crystal, symmetry, case, theory, remark, result
bare TiN(100) slab, -, "reaction HfCl4 → HfCl3* + Cl* at a full inhibitor layer of acetylacetone (enol) (bound by Hacac → C5H7O2* + ½ H2; 3.4 per nm²), less one molecule per cell,, 1.78 nm² supercell", r2SCAN+rVV10, not checked against measurements; the top may be a constrained point on the way into the layer, "apparent barrier (transition state vs. separated reactants) -1.12 eV; shift of the transition-state energy by the inhibitor, inhibited less uninhibited surface, each at its best site 0.93 eV"
amorphous Si3N4 with 4.3 NH2 and 4.3 NH per nm², -, "reaction [C5H7O2]* + HfCl4 → Cl* + [C5H7O2]HfCl3 at a full inhibitor layer of acetylacetone (enol) (bound by Hacac + NH2* → C5H7O2* + NH3; 3.4 per nm²), 1.16 nm² cell", ωB97M-V//r2SCAN+rVV10, not checked against measurements; its edge-sharing tetrahedra may be unusually reactive; one patch of a glass that a learned potential made; the slab has a lower form, apparent barrier (transition state vs. separated reactants) 1.60 eV; ΔE‡ (from the adsorbed state) 3.03 eV; adsorbed-product state energy with respect to the isolated reactants -1.86 eV; ΔE_rxn (separated reactants → separated products) -0.39 eV
amorphous indium gallium zinc oxide with an atomic ratio of In:Ga:Zn = 1:1:2, -, "O atom (bonded to 2 In and 2 Zn at 2.06 to 2.17 Å), defect-free quenched configuration #2", r2SCAN with semicore states, "such values missed their lab check; a learned potential made the glass; the sign means little, as η is near 1", C_Q (e²qQ/h) of ¹⁷O -2.87 MHz
In-doped wurtzite AlN with In on 8.33% of cation sites, -, "(0001) thin film under -1% biaxial strain, one quasirandom Al44In4N48 supercell", r2SCAN+rVV10, -, "average volume per cation 21.17 Å3; c/a ratio 1.630; mean wurtzite internal parameter u 0.3784; σ∥ (mean in-plane stress, tensile positive) -4.8 GPa"
Zr, #194, interstitial Ag atom (Ag_i), optB86b-vdW on r2SCAN geometries, not checked against measurements, solution energy of Ag relative to bulk Ag 2.39 eV
amorphous indium gallium zinc oxide with an atomic ratio of In:Ga:Zn = 3:1:2, -, "In atom (bonded to 5 O at 2.02 to 2.21 Å), defect-free quenched configuration #5", LAK on r2SCAN geometries, "such values missed their lab check, which had only other elements; a learned potential made the glass", C_Q(¹¹⁵In) 143 MHz
aqueous-phase [Fe(H2NSO3)(H2O)5]2+, -, "octahedral, sextet, ligand bound by 1 sulfuryl O; ligand, in any protonation state: sulfamate", B3LYP-D4/C-PCM with no outer waters, -, maximum harmonic vibrational wavenumber 3794 cm⁻¹
Zn/Si co-substituted wurtzite GaN with cation-site fractions of 4.17% Zn and 4.17% Si, -, "cell and ions relaxed to zero stress, single Ga44Zn2Si2N48 SQS cell", DFT (LDA), not checked against measurements, cell length a 3.145 angstrom; c lattice parameter 5.131 angstrom